Simulation summary

At the r²SCAN level, Zn$_{2}$Si$_{5}$O$_{12}$ (No. 1) shows a ρ$_{calc}$ of 3.05 g cm⁻³ and a cohesive energy of 5.86 eV/atom.
At the HSE06, as a correction to r2SCAN level, the (001) surface of Sr5LaAlHf3Ge2O18 (P21/m) (against: GaN) (remark: from the mean of two faces 1.3 eV apart; about 0.3 eV more on a face of like energy) shows a HSE06 ionisation potential (IP) of 5.54 eV and an EA (HSE06) of -0.44 eV.
At the r²SCAN level, GeAs2O5 (P21) shows a bulk modulus B$_{0}$ of 13 GPa.
According to r²SCAN, a (110)-oriented full-Heusler Fe$_{2}$NbAl surface (spin polarization neglected) has a surface energy σ of 3.02 J m⁻².